Simulation summary

hydroxylated α-Al2O3(0001), with 15.3 bridging OH per nm², band of the antisymmetric C-H stretch of CH3 bonded to C (4 modes per cell) at the reacting site after the step O-H* + Hf(MeCp)2Me(OMe) → O-Hf(MeCp)2(OMe)* + CH4, 1.4 nm² cell
functional: rev-vdW-DF2
remark: not checked against measurements; the product may have lower forms
IR intensity per cell from the dynamic dipole normal to the surface: 21 km/mol

gaseous AsH2Br⁺, doublet, cation of: bromoarsine
functional: ωB97X-D3(BJ)
net atomic charge of arsenic in the Hirshfeld scheme: 0.56 e
Hirshfeld charge per H atom: 0.10 e
net atomic charge of bromine in the Hirshfeld scheme: 0.24 e
integrated spin density on the As atom (Hirshfeld partitioning): 0.64
Hirshfeld spin population on each H atom: 0.06
integrated spin density on the Br atom (Hirshfeld partitioning): 0.25

3C-SiC (F-43m, No. 216), V_Si-O_C associate, 3C polytype, charge +1, spin 3/2, about C3v symmetry, nucleus: C with 4 Si at 1.88 to 1.89 Å, 2.91 Å from the atom with the most spin, mean of 3 alike
functional: PBEsol on HSE06 geometries
remark: a state with opposed spins is lower; not HSE06's ground state
carbon-13 contact hyperfine coupling: 5.09 MHz
axial component b of the carbon-13 hyperfine tensor (A∥ = a + 2b): 1.91 MHz
spin density integrated over the atom's Voronoi cell: 0.053 electrons

the gas-phase reaction Se(NMe2)2 → SeH(NMe2) + MeN=CH2
functional: ωB97M(2)//PBE0-D3(BJ)
remark: not checked against measurements
ΔH_298K for the reaction: 56.7 kJ/mol

bixbyite In2O3 (Ia-3, No. 206), Pt_In center, charge +1, on the In site with 6 O at 2.18 Å
functional: DFT-r2SCAN
remark: such values missed their lab check
O 1s core-electron binding energy shift ΔCEBE referenced to defect-free bulk (initial-state model, mean of 6 atoms at a distance of 2.0 Å from the defect centre): 0.97 eV

amorphous ternary oxide containing gallium and zinc in a mole ratio of 1 to 5, Zn atom (bonded to 4 O at 1.93 to 2.11 Å) (the higher in coupling of 2 such), defect-free, quenched sample 1
functional: LAK on r²SCAN geometries
remark: such values missed their lab check; a learned potential made the glass
⁶⁷Zn NQCC (C_Q): 30.0 MHz

wurtzite Al0.75Sc0.25N with Zr on 6.25% of the cation sites and compensating vacancies on 2.08% of the cation sites, (0001) film at +3% biaxial strain, one quasi-random Al32Sc12Zr3N48 cell
functional: r²SCAN+rVV10
CN_eff(N): 3.8
mean N bond length: 1.969 Å

gaseous Si(OEt)4, name: tetraethoxysilane (TEOS)
functional: ωB97X-D3(BJ)
energy of zero-point vibrations: 7.852 eV

HfSi2 (Cmcm, No. 63), oxygen displaced off-center from the silicon lattice site, the 4c Si site whose nearest neighbor is Si at 2.39 Å
functional: PBEsol + defect scattering theory
remark: not checked against measurements
average residual resistivity per at.% over crystal directions, dilute limit: 45.7 μΩ cm per at.%

Ge diffusing along the Σ7 (321) grain boundary with symmetric tilt about [-111] in face-centred cubic Al
functional: DFT-r2SCAN
remark: this method missed its lab check
E_seg relative to the most stable bulk Al site (negative = bound): -0.40 eV

diffusion of the Sc self-interstitial along the coincidence interface of Al3Sc(111) with O-terminated α-quartz SiO2(0001), matched at 3:4 surface cells, rotated by 30°, SiO2 strained by 1.7% and 1.7%
functional: RPBE
remark: the same calculation in r2SCAN missed its lab check; an idealized interface; metastable, as the host can rebuild around the defect; a path might leave an antisite behind; may depend on the cell's width; the defect's lowest form includes an antisite, and might come apart; a lower structure may exist
excess migration barrier over bulk for the easiest direction: 0.65 eV
migration barrier in the easiest direction minus the bulk's, plus the segregation energy: -3.10 eV

clean Mo(110), tetrakis(dimethylamido)molybdenum adsorbed on a full inhibitor layer of acetic acid (bound by AcOH → C2H3O* + O* + ½ H2; 3.9 per nm²), 1.54 nm² cell
functional: optB88-vdW//r²SCAN+rVV10
remark: not checked against measurements; the adsorbed precursor is ionized, so this holds only at about one per cell
molecular E_ads, negative for exothermic adsorption: -1.38 eV

gaseous LaMeCl2⁺, doublet, cation of: dichloro(methyl)lanthanum
functional: ωB97X-D3(BJ)
energy of zero-point vibrations: 0.938 eV
lowest harmonic vibrational frequency: 25 cm-1
highest normal-mode frequency (harmonic): 3272 cm-1

the gas-phase dissociative ionization e⁻ + Te(SiMe3)Cl → Te(SiMe3)⁺ + Cl + 2 e⁻
functional: PBE0-D3(BJ)//ωB97X-D3(BJ)
remark: not checked against measurements
0 K thermochemical limit for the reaction: 10.51 eV

gaseous HfCl(NH3), name: amminechlorohafnium
functional: ωB97X-D3(BJ)
energy of zero-point vibrations: 1.026 eV
lowest harmonic vibrational frequency: 17 cm-1
highest normal-mode frequency (harmonic): 3549 cm-1

layered hexagonal GaN alloyed with B (16.7% of the cation sublattice), flat layers imposed, clamped to the wurtzite phase's (0001) plane at -2% biaxial strain, one quasi-random Ga40B8N48 cell
functional: HSE06 on r²SCAN+rVV10 geometries
remark: not checked against measurements
E_VBM − E_VBM(wurtzite film), aligned at the anions: -0.25 eV
ΔE_c (conduction-band edge minus that of the wurtzite film, anion-referenced): -0.65 eV

gaseous Ge(SiH3)4, name: tetrakis(silyl)germane
functional: ωB97M-V//ωB97X-D3(BJ)
Si(3p) character of the hole left by vertical ionisation: 41 %
Ge(4p) character of the hole left by vertical ionisation: 37 %
H(1s) character of the hole left by vertical ionisation: 17 %
RMS radius of the orbital vacated by vertical ionization: 2.3 Å

unsupported r-HfO2(111) film (R3, 2 cation layers), indexed on a 5.1 × 5.1 × 5.1 Å cell, bare, faces named by its polarization as cut
functional: LDA on r²SCAN+rVV10 geometries
remark: not checked against measurements; the film left that phase as it relaxed, and what it became depends on the search
surface excess energy per unit area relative to the parent crystal, averaged over both sides: 1.241 J m⁻²
energy with respect to the bulk monoclinic (P21/c) phase: 1035.6 meV per cation
vacuum level difference between the polar faces (positive minus negative): 0.00 eV

wurtzite GaN (P63mc), Br on N's site, charge +2, no free-carrier scattering, 1e20 defects/cm³, averaged over directions
functional: r²SCAN + T-matrix and Boltzmann transport
remark: this method missed its lab check on dopants that give free carriers; the defect's scattering is probably a little low
κ_L reduction at 300 K: 59 %
defect-induced thermal resistivity at 300 K: 6.0 m K/kW

amorphous InGaZnO_x (In/Ga/Zn molar ratio 1/1/2), O atom (of a hydroxyl; neighbours Zn at 2.05 Å (which has 5 O), In at 2.24 Å (6 O), Zn at 2.24 Å (4 O); H at 0.972 Å; 0.97 Å from the defect) at interstitial H (charge -1; as a hydroxyl; nearest metals Zn at 2.5 Å, In at 2.6 Å, Zn at 2.6 Å, Zn at 2.9 Å and Zn at 3.0 Å)
functional: r²SCAN ΔSCF
remark: a learned potential made the glass; it may ionize in a larger cell; metals trap two of the electrons, and in HSE06 such forms are almost never as stable as charge +1; includes a lasting rearrangement of the glass; without the cell's charged background, about 0.2 eV higher per unit of positive charge
E_B(O 1s) − ⟨E_B(O 1s, defect-free film)⟩: 0.97 eV

fluorine incorporated in place of oxygen in an amorphous In-Zn-O network (In-to-Zn ratio of 5 to 1), at an O site originally bonded to In at 2.06 Å, In at 2.13 Å, In at 2.24 Å
functional: DD-PBE0
remark: a learned potential made the glass; not checked against measurements; one site in one model
transition level ε(+1/-1) measured down from the CBM: -1.35 eV

gaseous B(NHMe)3, name: tris(methylamino)borane
functional: r²SCAN-D4//ωB97X-D3(BJ)
remark: this method's mean absolute error is over its lab check's limit
IE_v: 7.68 eV

m-Hf0.5Zr0.5O2 (011) slab in vacuum (P21/c, 5 cation layers), Hf and Zr in alternate planes, bare
functional: r²SCAN+rVV10
remark: not checked against measurements
layer-resolved ECoN, cation layer 1 from the higher-E_vac surface: 4.6
layer-resolved ECoN, cation layer 2 from the higher-E_vac surface: 6.2
layer-resolved ECoN, cation layer 3 from the higher-E_vac surface: 6.8
layer-resolved ECoN, cation layer 4 from the higher-E_vac surface: 6.4
layer-resolved ECoN, cation layer 5 from the higher-E_vac surface: 5.2

HCOOH on clean Ir(111), coverage 0.98 per nm², intact
functional: r²SCAN+rVV10
net QTAIM charge of the adsorbate: 0.02 e
adsorbate-induced work function change: -0.80 eV

amorphous In-Zn oxide (In:Zn = 1:2), O atom (neighbours Zn at 2.07 Å (which has 4 O), In at 2.08 Å (5 O), In at 2.11 Å (6 O), Zn at 2.21 Å (5 O); 2.52 Å from the defect) at interstitial H (charge 0; as H on metal; nearest metals Zn at 1.7 Å, Zn at 1.8 Å, Zn at 2.9 Å, In at 3.1 Å and Zn at 3.2 Å)
functional: LAK on r²SCAN geometries
remark: a learned potential made the glass; this form is never the stable one in HSE06
contact hyperfine parameter for O-17: -40.1 MHz
smallest-magnitude principal value of the ¹⁷O hyperfine tensor: -24.4 MHz
¹⁷O hyperfine principal value (intermediate in magnitude): -24.6 MHz
oxygen-17 principal hyperfine parameter A of largest magnitude: -71.3 MHz

GaAs (F-43m) with Cd replacing 3.7% of the Ga atoms (8.1×10²⁰ cm⁻³), periodic array of neutral dopants, at the undoped r2SCAN lattice, site symmetry -43m
functional: DFT-r2SCAN
remark: not checked against measurements
mean radius R_1 of the first coordination shell of Cd: 2.562 Å
off-site displacement of the cadmium atom: 0.00 Å
average nearest-neighbor distance of the replaced atom in the undoped crystal: 2.454 Å

gas-phase reaction RhCp(C2H4)2 + H2 → RhH(C2H4)2 + CpH
functional: r²SCAN-D4//PBE0-D3(BJ)
remark: not checked against measurements; the saddle lies below the separated products; oxidative addition wasn't searched
enthalpy of activation at 298 K (one step, relative to separated reactants): 145.4 kJ/mol

V_O with added N near the a-Al2O3/a-InGaZnO4 interface, 0.2 Å into the amorphous InGaZnO4 from interface 1
functional: TASK
remark: one site in one model; includes a wider rearrangement of the stack; the same calculation in HSE06 missed its lab check
(+4/+2) charge transition level above the VBM of amorphous InGaZnO4: 1.05 eV
(+2/0) charge transition level above the VBM of amorphous InGaZnO4: 1.11 eV
(+2/-1) charge transition level above the VBM of amorphous InGaZnO4: 1.16 eV

gas-phase dissociative electron attachment e⁻ + SbCl2(SMe) → SbCl(SMe) + Cl⁻
functional: ωB97M-V//ωB97X-D3(BJ)
remark: not checked against measurements
0 K thermochemical limit for the reaction: -0.20 eV

α-cristobalite SiO2(101) with 4.9 single silanols per nm², C atom (in C6H16MoN3; bonded to N and 3 C) of the adsorbed product of the step O-Mo(NtBu)2(NMe2)* → O-Mo(NtBu)(NMe2)(NH)* + Me2C=CH2 (earlier: Mo(NtBu)2(NMe2)2 binds at O-H and loses NMe2 as HNMe2), coverage 0.61 per nm²
functional: r²SCAN ΔSCF on r²SCAN+rVV10 geometries
remark: not checked against measurements; the product may have lower forms
core-level C 1s binding-energy shift (relative to C bonded to N and 3 C in gaseous Mo(NtBu)2(NMe2)2): 0.63 eV
initial-state part of the C 1s shift (relative to C bonded to N and 3 C in gaseous Mo(NtBu)2(NMe2)2): 1.01 eV
final-state (screening) part of the C 1s shift (relative to C bonded to N and 3 C in gaseous Mo(NtBu)2(NMe2)2): -0.38 eV

ML MoS2, one impact of a neutral 25 eV Xe atom, incident along the normal, on a line that passes 1.44 Å from S at the top and 1.89 Å from S at the top, slab at 0 K
functional: r²SCAN molecular dynamics
remark: not checked against measurements; one trajectory, not a mean
residual broken-bond count in the slab: 0.00

gas-phase dissociation GaMe(SH) → Ga(SH) + CH3
functional: CCSD(T)//ωB97X-D3(BJ)
remark: not checked against measurements
bond dissociation energy at 0 K: 1.11 eV